Calculations on the etch step (*N)2(*NH)Si(OCH3) + HF(g) + H2O(g) → (*N)2(*NH)SiF + CH3OH(g) + H2O(g) (HF replacing OCH3, with H2O as the proton's relay) on β-Si3N4(0001) with NH2 and NH coverages of 6.0 and 6.0 nm⁻² (1.50 nm² supercell) with r2SCAN+rVV10 (remark: charges from the smooth valence density) yield a net Bader charge on the Si atom involved in the reaction at the transition state of 3.10 e and a net Bader charge on the F atom involved in the reaction at the transition state of -0.87 e.

Calculations on the etch step (*O)3Si(SH) + HF(g) + H2O(g) → (*O)3SiF + H2O(g) + H2S(g) (HF replacing SH, with H2O as the proton's relay) on SiO2(101) surface in the α-cristobalite phase with a silanol number of 4.9 OH/nm² (single silanols) (1.63 nm² supercell) with r2SCAN+rVV10 (remark: charges from the smooth valence density) yield a net Bader charge on the Si atom involved in the reaction at the transition state of 3.18 e, a net Bader charge on the S atom involved in the reaction at the transition state of -0.48 e, a net Bader charge on the F atom involved in the reaction at the transition state of -0.85 e and a net Bader charge on the O atom involved in the reaction at the transition state of -1.28 e.